HSE06+D3 gives COS (carbonyl sulfide) (R3m, rhombohedral) a calculated band gap of 6.2 eV. DFT-r2SCAN gives YSc<sub>3</sub>BN<sub>5</sub> (Imm2, orthorhombic) a calculated band gap of 0.3 eV. optB88-vdW gives TiSSe (Cm, monoclinic) a calculated band gap of 0.0 eV. DFT-HSE06 predicts that ZnFeIr<sub>2</sub> (Fm-3m, cubic) has a calculated band gap of 0.0 eV. vdW-DF predicts that In6NSb5 (Pmm2) has a calculated band gap of 0.0 eV. DFT-HSE06 predicts that SrPbCu<sub>4</sub>O<sub>6</sub> (C2/m, monoclinic) (-4.5% axial strain along [100] at fixed cross-section) has a calculated band gap of 0.0 eV. N12 predicts that Y<sub>3</sub>CuO<sub>6</sub> (P-1, triclinic) has a calculated band gap of 0.7 eV. DFT-r2SCAN gives Ti<sub>4</sub>InAs<sub>3</sub> (P6<sub>3</sub>/mmc, hexagonal) ((11-20) biaxial strain, ε = +2%) a calculated band gap of 0.0 eV. evGW@r2SCAN predicts that Al2SiO5 (Pnnm) has a calculated band gap of 8.5 eV. As measured, it has a band gap of 9.2 eV (andalusite, 300 K, normal-incidence specular reflectance). DFT-HSE06 predicts that Ba4AsTe2I (I4/mmm) has a calculated band gap of 1.4 eV. HSE06+D3(BJ) gives C<sub>7</sub>H<sub>5</sub>BrS<sub>2</sub> (P2<sub>1</sub>, monoclinic) a calculated band gap of 2.1 eV. DFT-HSE06 predicts that AgSeO3 (P2_1/m) has a calculated band gap of 1.9 eV. mBJ gives Na<sub>5</sub>H<sub>4</sub>F (R-3m, rhombohedral) ((0001) biaxial strain, ε = -1%) a calculated band gap of 7.3 eV. HISS gives Y2ScZn6Al6 (Fmmm) (-2.4% uniaxial strain along [001]) a calculated band gap of 0.0 eV. SOGGA predicts that La2Zn5Al3 (P-4m2) (at 4.5 GPa) has a calculated band gap of 0.0 eV. DFT-r2SCAN gives SrCu<sub>2</sub>SiS<sub>4</sub> (P-42c, tetragonal) (under 3 GPa) a calculated band gap of 1.1 eV. When SrCu2SiS4 (trigonal) at ambient pressure is measured, the band gap is 3.4 eV. DFT-r2SCAN gives Sc<sub>3</sub>Se<sub>2</sub>S<sub>2</sub> (C2/m, monoclinic) (+2% [010] uniaxial strain) a calculated band gap of 0.0 eV. DFT-HSE06 gives Cd<sub>2</sub>SnS<sub>3</sub> (Immm, orthorhombic) (remark: doubtful) a calculated band gap of 0.2 eV. DFT-PBEsol predicts that LuScMn<sub>4</sub>C<sub>4</sub> (F222, orthorhombic) has a calculated band gap of 0.0 eV. vdW-DF2 predicts that Cr<sub>2</sub>Se<sub>3</sub> (chromium(III) selenide) (P-31c, trigonal) has a calculated band gap of 0.0 eV. GLLB-SC predicts that C<sub>2</sub>H<sub>6</sub>N<sub>10</sub>O<sub>2</sub> (P-1, triclinic) has a calculated band gap of 5.2 eV. DFT-HSE06 gives Ni<sub>5</sub>In<sub>3</sub> (Cmmm, orthorhombic) ((010) biaxial strain, ε = -0.8%) a calculated band gap of 0.0 eV. DFT-HSE06 predicts that Sr<sub>2</sub>LaTaO<sub>6</sub> (R-3, rhombohedral) (cell parameters taken from Ba<sub>2</sub>LaTaO<sub>6</sub>) has a calculated band gap of 5.1 eV. MN15-L predicts that PbHgSe<sub>2</sub> (Pmc2<sub>1</sub>, orthorhombic) has a calculated band gap of 0.8 eV.